Within r2SCAN+rVV10 with HSE06 band edges, rock-salt HoN(100) with a cubic AlP(100) overlayer (remark: 4f levels left out) is found to have a VBO (AlP relative to HoN) of -0.0350 eV and a CBO (AlP relative to HoN) of 1.40 eV.